Calculated properties

Sc₃Ga₅O₁₂ (Pc, #7) / an optimally tuned hybrid (PBE-based) / tuned fraction of short-range exact exchange: 27.3 % / spatial spread of the Wannier orbital on which the hybrid functional is tuned: 1.01 Å²
NaBi2O2Cl3 (I4/mmm) / an optimally tuned hybrid (PBE-based) / tuned fraction of short-range exact exchange: 51.9 % / spatial spread of the Wannier orbital on which the hybrid functional is tuned: 1.50 Å²
Na₂CdZnF₆ (R3, #146) / an optimally tuned hybrid (PBE-based) / tuned fraction of short-range exact exchange: 43.1 % / spatial spread of the Wannier orbital on which the hybrid functional is tuned: 0.68 Å²
LiCdAsS3 (Cc) / an optimally tuned hybrid (PBE-based) / tuned fraction of short-range exact exchange: 28.5 % / spatial spread of the Wannier orbital on which the hybrid functional is tuned: 2.18 Å²